When TiCoSi in P4/nmm is calculated with DFT (LDA), the bulk modulus B0 is 195 GPa.
We ran PET-OMAD-S (machine-learned potential) on In₄AlSb₂P₃ in Cm and found that its polycrystalline P-wave velocity is 4.255 km/s, its speed of sound (shear waves, polycrystal) is 2.275 km/s and its Debye temperature ΘD from the average sound velocity is 250.4 K.
When Ni₃In₂Se₂ in R-3m (ε_biax = -2.25% in the (11-20) plane, all other strains zero) is calculated with DFT-r2SCAN, the avg. NN distance rNN is 2.384 Å, the shortest bond length from Ni to its first coordination sphere is 2.249 Å and the maximum distance from Ni to its first-shell neighbors is 2.256 Å.
When dimanganese boride in I4/mcm (keeping the Co₂B lattice) is calculated with DFT-PBEsol, the lowest optical-branch frequency at the BZ center (negative for an imaginary mode) is 198.6 cm^-1.
When LiCu₂Si in Fm-3m is calculated with WC, the DOS within ~0.2 eV of EF is 0.224 states/eV per atom and the average band velocity magnitude at EF is 10.65 10⁵ m/s.
When AgCu₂Sn in I-4m2 is calculated with DFT-PBEsol, the ΔHf is 0.1 eV per atom.
We ran DFT-PBEsol on LaGaSi₂ in P-3m1 (remark: without LO-TO splitting) and found that its maximum zone-center phonon frequency (no LO-TO splitting) is 351 cm^-1.
When HfZrSi₂O₈ in I-4 ((001) plane strained biaxially by +1.2%) is calculated with DFT-r2SCAN, the lowest optical-branch frequency at the BZ center (negative for an imaginary mode) is 170.4 cm^-1, the orientation-averaged phonon thermal conductivity at 300 K is 12.69 W/mK, the in-plane (⊥ c) lattice thermal conductivity at 300 K is 13.93 W/mK, the κL,c(300 K) is 10.21 W/mK and the isotopically pure lattice thermal conductivity κ_pure at 300 K, averaged over x, y and z is 12.81 W/mK.
When Hf₅InPt₄ in C2/m is calculated with DFT-PBEsol, the mean separation ⟨d⟩ between hafnium and its 4 closest neighbors is 2.717 Å and the mean separation ⟨d⟩ between indium and its 4 closest neighbors is 2.898 Å.
We ran DFT-r2SCAN on Mg₃Cu₃In in R-3m and found that its phonon-limited in-plane resistivity ρab at 300 K is 7.343 μΩ-cm, its phonon-limited resistivity along the c axis at 300 K is 11.38 μΩ-cm, its electron-phonon coupling strength λ is 0.389 and its electron mean free path at 300 K is 12.29 nm.
When TiSnPtS₆ in R3 (ε_biax = +2.4% in the (0001) plane, all other strains zero) is calculated with rVV10, the calculated bandgap energy is 0.4 eV.
When CaIn₂Sb in C2/m is calculated with DFT (LDA), the DOS within ~0.4 eV of EF is 0.423 states/eV per atom.
When CaScGa in P6₃/mmc is calculated with DFT-r2SCAN, the ΔHf is -0.4 eV per atom.
We ran PET-OMAD-S (machine-learned potential) on La3YLu2Se3S3 in Cm and found that its lowest optical-branch frequency at the BZ center (negative for an imaginary mode) is 41.52 cm^-1.
We ran DFT-PBEsol on In₂N in R-3m and found that its lowest optical-branch frequency at the BZ center (negative for an imaginary mode) is 36.39 cm^-1.
When SrGe₂Te₃ in P-3m1 is calculated with DFT-PBEsol, the bulk modulus B0 is 47 GPa.